DFT results

Within DFT-r2SCAN, the (10-1) surface of Sr2GeS4 [P2_1/m] is found to have a surface energy of 0.32 J/m².